Calculated properties

We ran DFT-LDA on tetragonal YGaAl2 in P4/mmm and found that its mean density of states in a window of roughly ±0.4 eV centred on E_F is 0.354 states/eV per atom.
We ran PBEsol+SOC on Hf in Im-3m and found that its mean density of states in a window of roughly ±0.4 eV centred on E_F is 1.930 states/eV per atom.